* Li3Cu2Al3 (R3m): time-dependent r2SCAN energy of the dominant peak in the electron energy-loss spectrum from time-dependent DFT 14.8 eV